compound & symmetry & method & B$_0$ [GPa] & observed \\
\hline
monoclinic NbSe$_3$ & P2$_1$/m & GGA-PBEsol & 38 & - \\
rock-salt SrSe & Fm-3m & r2SCAN+rVV10 & 47 & bulk modulus 45 GPa \\
rutile ZnF$_2$ & - & PBE0 & 109 & bulk modulus 110.54 GPa (rutile, 298 K, adiabatic, Hill average of single-crystal constants, ultrasonic pulse) \\
hcp Zn & P63/mmc & PBE, Reuss's bound, as under hydrostatic pressure & 57 & bulk modulus 59.8 GPa (300 K) \\